Computed values

wurtzite GaN with Lu on 33.3% of the cation sites, (0001) film at +1% biaxial strain, one quasi-random Ga32Lu16N48 cell, single domain
functional: r2SCAN+rVV10
remark: this method missed its lab check
effective thin-film piezoelectric coefficient d33,f (substrate-clamped, along the surface normal): 9.77 pm/V

atomic H adsorbed on Mo(110) precovered with 1.1 C6H6 per nm², 1.75 nm² cell
functional: optB88-vdW//rev-vdW-DF2
remark: the same calculation in rev-vdW-DF2 missed its lab check on clean surfaces; the clean surface's cell may differ in width
change in adsorption energy relative to the clean surface (positive = weaker binding): -0.02 eV

4H-SiC, H_i–Cl_C pair, 4H polytype, charge +1, spin 1/2, on the quasi-cubic site of C, about C1 symmetry, nucleus: Cl with 4 Si at 2.21 to 2.51 Å, part of the defect, 2.51 Å from the atom with the most spin
functional: PBEsol on HSE06 geometries
site spin magnetisation (Voronoi-cell integration): 0.024 electrons

amorphous SiO2 with a methylated surface, used as a model of SiOCH, having 2.8 Si-CH3 and 1.4 OH per square nanometer, reaction OH* + MeSH → SMe* + H2O (MeSH = methanethiol), supercell area of 1.45 nm²
functional: rev-vdW-DF2//r2SCAN+rVV10
remark: r2SCAN+rVV10 missed its lab check on barriers; one patch of a glass that a learned potential made; the slab may have a lower form
activation barrier from the adsorbed state: 1.57 eV
transition-state energy referenced to the reactants at infinite separation: 1.02 eV